{"formula": "tetragonal AuBi5Na2O11", "sg": "P4/mbm, #127", "xc": "r2SCAN meta-GGA", "nearest neighbours (Bi–O) [Å]": 1.94, "nearest neighbours (Au–O) [Å]": 2.01, "nearest neighbours (Na–O) [Å]": 2.43}
{"formula": "monoclinic C3Nb4S3Ti2", "sg": "C2/c, #15", "xc": "r2SCAN meta-GGA", "nearest neighbours (Ti–C) [Å]": 2.15, "nearest neighbours (Nb–C) [Å]": 2.19, "nearest neighbours (Ti–S) [Å]": 2.56}
{"formula": "I3Cl", "sg": "Cmc21", "xc": "r2SCAN+rVV10", "nearest neighbours (I–Cl) [Å]": 2.53, "nearest neighbours (I–I) [Å]": 2.89}
{"formula": "monoclinic La6N5S", "sg": "C2/m, #12", "xc": "r2SCAN meta-GGA", "nearest neighbours (La–N) [Å]": 2.51, "nearest neighbours (La–S) [Å]": 2.87}